Computed values

Within r2SCAN+SOC, monoclinic Rb3Na2ReO6 (C2/m) is found to have a r2SCAN-calculated gap including spin-orbit effects of 2.58 eV.